DFT results

formula	space group	case	method	remark	result	observed
L10 PdZn	-	(110) face	r2SCAN	-	E_vac − E_F 4.40 eV	-
ZrNiZn4	Pmma	(001) face	the study of adsorption in HSE06 (starting from r2SCAN's structures)	-	E_ad of H using HSE06 -0.94 eV; E_ad of S using HSE06 -2.89 eV; ΔΔE_ads(H − S) from HSE06 hybrid DFT 1.95 eV	-
InAsSe	Pnma	(001) face	r2SCAN	-	non-dissociative CH4 adsorption energy with the r2SCAN functional -0.06 eV	-
Mn6GaSnC2	P4/mmm	-	r2SCAN	-	formation enthalpy -0.13 eV per atom	-
ordered CuGa0.5Al0.5Te2	I-4	(110) face	r2SCAN+rVV10	-	surface energy 0.51 J m⁻²	-
beta-Bi2Ti4O11	-	-	HSE06+D3	-	computed energy band gap 3.58 eV	Bi2Ti4O11 (monoclinic, C2/c): optical gap 3.24 eV (powder, UV-Vis diffuse reflectance)
Ag2SiS3	P21/c	-	r2SCAN+rVV10	-	mass per unit volume 4.49 g cm⁻³; signed distance to the hull of all other phases (positive above) 7 meV atom⁻¹; atomization energy per atom 3.85 eV per atom	density 4.3988 g/cm³ (monoclinic, calculated from X-ray cell)
Zn2SiTe4	I-4	-	r2SCAN	-	computed min. direct gap 1.40 eV	-
hexagonal Mg3BN3	-	interstitial chlorine	r2SCAN	may include the filling of a band	E_bind (single Cl interstitial) -2.06 eV	-
TiV3C2As2	P3m1	(01-11) face	r2SCAN	-	surface energy 1.87 J m⁻²	-
Sc2GeO2	I4/mmm	-	r2SCAN	-	atomic volume 15.8 Å3/atom	-
HgGa4Sb4Te	R3m	-	HSE06+D3	-	formation enthalpy -0.18 eV per atom	-
Heusler Ni2HfAl	Fm-3m	-	r2SCAN	-	G 50 GPa; modulus of elasticity in tension 136 GPa	-
CaTm2Ge4O12	Cmme	-	HSE06	4f levels left out	computed energy band gap 5.20 eV	-
ordered Sn0.125Ge0.875Te	R3m	-	HSE06	-	computed fundamental gap including spin–orbit effects 0.51 eV	-
Ag2HgSnSeS3	Cm	-	r2SCAN+rVV10	-	mass per unit volume 5.90 g cm⁻³; signed distance to the hull of all other phases (positive above) 31 meV atom⁻¹; atomization energy per atom 3.09 eV per atom	-
Ca3GeO	Pnma	-	the study of doping limits (r2SCAN+rVV10, against HSE06's band edges)	-	E_C − E_F at the n-type doping limit -0.33 eV	-
Ca4Sb2Te	I-42d	-	r2SCAN	-	lowest antisite pair formation energy 0.10 eV	-
Ba2ZnO3	C2/c	-	r2SCAN+rVV10	-	net magnetic moment μ 0.00 μB per atom	-
SrSeO4	P21/c	-	the study of doping limits (r2SCAN, against HSE06's band edges)	-	E_C − E_F at the n-type doping limit 1.01 eV; p-type doping limit above the VBM 1.78 eV	-
U2Ir3Al	R-3m	-	r2SCAN	-	formation enthalpy -0.83 eV per atom	-
ZrMo2O8	P-3m1	-	r2SCAN+rVV10	-	min. optical phonon freq. (Γ point) 19 1/cm; highest phonon frequency at Γ with the non-analytical term correction 1017 1/cm; static dielectric constant perpendicular to the layers 6.43	-
Sr2Ti3O8	C2/m	copper at the titanium position	the study of a defect (r2SCAN, against HSE06's band edges)	-	defect formation energy E_f (E_F at midgap, most favorable chemical potentials) 1.59 eV; mid-gap defect formation energy minimised over sites and allowed chemical potentials 1.26 eV	-
orthorhombic CaVO3	Pnma	(100) face, on: cation	r2SCAN+U	with the H2O split	energy of adsorption of H2O at a metal or metalloid ion site -1.28 eV	-